First-principles data

GLLB-SC predicts that trigonal SrAlGeH in P3m1 has a mean electron mass of 0.25 electron masses.
r2SCAN predicts that trigonal TaSiC2 in P3m1 has a volume of 12.3 Å³ per atom.
PBE gives trigonal Cs2RbI3 in P-3m1 an energy of formation of -1.62 eV per atom.
r2SCAN gives fluorite-type PtSn2 (-1.5% uniaxial strain along [111]) a resistivity times mean free path, ρλ (in the basal plane) of 14.39 10⁻¹⁶ Ω m², a resistivity times mean free path, ρλ (along c) of 15.11 10⁻¹⁶ Ω m², an energy relative to the unstrained cell of 1.372 meV/atom and a uniaxial stress, positive in tension of -1.302 GPa.
PBEsol gives γ-TiAl in P4/mmm a resistivity times mean free path, ρλ (mean over directions) of 8.658 10⁻¹⁶ Ω m², a resistivity times mean free path, ρλ (in the basal plane) of 8.091 10⁻¹⁶ Ω m², a resistivity times mean free path, ρλ (along c) of 10.07 10⁻¹⁶ Ω m², a Poisson's ratio (Hill average) of 0.250, a longitudinal speed of sound in a polycrystal of 7.417 km/s and a transverse speed of sound in a polycrystal of 4.281 km/s. In experiments on TiAl (γ, P4/mmm), the Poisson's ratio is 0.238.
MACE-MPA-0 (machine-learned potential) gives hexagonal VTaC2 in P-6m2 (remark: without LO-TO splitting) a top optical phonon of 575 cm⁻¹.
optB88-vdW predicts that iridium (Ir) (-1.5% biaxial strain in the (001) plane) has a resistivity times mean free path, ρλ (in the basal plane) of 3.767 10⁻¹⁶ Ω m², a resistivity times mean free path, ρλ (along c) of 3.479 10⁻¹⁶ Ω m², an energy relative to the unstrained cell of 12.48 meV/atom and a mean in-plane stress, positive in tension of -9.336 GPa.
PW91 predicts that BeZnS2 in P-4m2 (+0.5% uniaxial strain along [100]) has a mean electron mass of 0.42 electron masses.